crystal	case	method	result
gaseous AlH(OH)2	name: hydridodihydroxoaluminium	ωB97X-D3(BJ)	Al-H distance (center to ligand) 1.569 Å; Al-O distance (center to ligand) 1.699 Å; smallest H-Al-O angle 119 degrees; largest H-Al-O angle 123 degrees; O-Al-O angle 118 degrees
gaseous AlH2(NH2)	name: amidodihydridoaluminium	ωB97X-D3(BJ)	Al-H distance (center to ligand) 1.581 Å; Al-N distance 1.769 Å; H-Al-H angle 124 degrees; H-Al-N angle 118 degrees